* amorphous InGaZnO4 of low density (5.24 g/cm³), O atom (bonded to 1 In and 3 Zn; to 3 Zn without the defect; 3.25 Å from the defect) at interstitial H (charge -1; as a hydroxyl; nearest metals Zn at 2.4 Å, Ga at 2.6 Å, In at 2.6 Å, In at 2.7 Å and Ga at 2.9 Å): DFT-r2SCAN (remark: such values missed their lab check; a learned potential made the glass; metals trap two of the electrons, and in HSE06 such forms are almost never as stable as charge +1) quadrupole coupling C_Q of ¹⁷O 1.17 MHz, field-gradient asymmetry η 0.78
* α-quartz SiO2 (space group P3221), interstitial N, charge 0, spin 1/2, about C1 symmetry, nucleus: O with 2 Si at 1.60 to 1.61 Å, 2.65 Å from the atom with the most spin: DD-PBE0 on HSE06 geometries isotropic ¹⁷O hyperfine coupling a -5.83 MHz, axial ¹⁷O hyperfine coupling b (A∥ = a + 2b) -1.53 MHz, quadrupole coupling eQVzz/h of ¹⁷O -5.79 MHz, net spin on the atom (in its Voronoi cell) 0.007 electrons
* amorphous TiO2 with 4.1 OH per nm², carrying the product of O-H* + MoOF4 → O-MoOF3* + HF, reaction MoOF3* + H2 → MoHOF2* + HF, 1.46 nm² cell: r2SCAN+rVV10 (remark: one patch of a glass that a learned potential made) H-F distance at the transition state (a bond that the reaction forms) 1.16 Å, Mo-H distance at the transition state (a bond that the reaction forms) 1.90 Å, H-H distance at the transition state (a bond that the reaction breaks) 1.01 Å, Ti-F distance at the transition state (a bond that the reaction breaks) 2.18 Å, Mo-F distance at the transition state (a bond that the reaction breaks) 2.47 Å, lower bound on the transition state's imaginary frequency 24 cm-1
* gaseous BeF⁺, singlet, cation of: beryllium monofluoride: ωB97X-D3(BJ) Be-F distance 1.327 Å
* vacuum-separated HfO2 (001) slab containing 6 cation layers and constructed from the monoclinic structure (space group P21/c), 2×1 cell, bare, doped with 2 Gd for Hf and 1 O vacancy per 53 Å² cell, dopants in the outermost cation layer: LDA on r2SCAN+rVV10 geometries (remark: the same calculation in r2SCAN+rVV10 missed its lab check; includes a lasting rearrangement of the host; the doped film is only metastable with the dopants in the middle) segregation energy from the film's middle (negative if favorable) -1.286 eV per Gd
* AlCpCl2 adsorbed on Al-terminated Al3Ti(110): rev-vdW-DF2 shortest bond from adsorbate Al to surface Ti 2.69 Å, shortest bond from adsorbate Al to surface Al 2.83 Å, shortest bond from adsorbate Cl to surface Al 2.41 Å, Al-C bond length within the adsorbate 2.15 Å, longest C-C bond length within the adsorbate 1.44 Å, Al-Cl bond length within the adsorbate 2.40 Å
* amorphous Al2O3 with 7.2×10¹⁴ OH/cm², reaction O-[C4H12NSi]* + AlMe2(OiPr) → O-AlMe(OiPr)* + [C4H12NSi]Me (AlMe2(OiPr) = isopropoxodimethylaluminium) at a full inhibitor layer of bis(dimethylamino)dimethylsilane (bound by SiMe2(NMe2)2 + H* → SiC4H12N* + C2H7N; 1.8 per nm²), less one molecule per cell,, 1.11 nm² slab cell, gas phase at 10 Pa: transition-state theory on HSE06-D3(BJ)//r2SCAN+rVV10 (remark: not checked against measurements; from a constrained structure, not a true saddle; one patch of a glass that a learned potential made; other bonds change too; the slab has a lower form; with estimated vibrations) log10 of the rate constant of the reaction from the adsorbed state in s⁻¹ (250 °C) -3.7
* Ge cluster model GeH(GeH3)(OH)-GeH3 undergoing Ge-Ge oxidation by HO2⁻ in water, one-step oxidation, [etchant] = 1 M, 3 extra explicit H2O: ωB97M-V/SMD//B3LYP-D4 (remark: this method missed its lab check) Gibbs energy of the reactant complex relative to the separated reactants (25 °C) 15.4 kJ/mol, Gibbs energy of the transition state relative to the separated reactants (2 Ge-O bonds form, Ge-Ge breaks, O-O breaks and H transfer, 25 °C) 82.4 kJ/mol, Gibbs energy of the product complex relative to the separated reactants (25 °C) -348.3 kJ/mol
* ZrO2 (space group Pca21), interstitial F: DD-RSH-CAM distance from the F atom to its nearest neighbour, Zr (charge -1) 2.18 Å
* aqueous [TeF6]²⁻, octahedral, singlet: B3LYP-D4/C-PCM with no outer waters highest harmonic wavenumber 475 cm-1
* V + Mn system (two neutral atoms in free space), lowest state found, referenced to the free atoms: scalar-relativistic PBE0 (remark: not checked against measurements) interaction energy (0.5 Å apart) 1047.0 eV, interaction energy (0.6 Å apart) 526.7 eV, interaction energy (0.7 Å apart) 274.8 eV, interaction energy (0.8 Å apart) 150.0 eV, interaction energy (0.9 Å apart) 84.37 eV, interaction energy (1 Å apart) 47.31 eV
* Mg-substituted wurtzite ZnO (16.7% cation-site substitution), unstressed, disorder represented by a single Zn40Mg8O48 quasirandom cell: DFT-HSE06 (remark: not checked against measurements) longitudinal sound speed along c at open circuit 6.64 km/s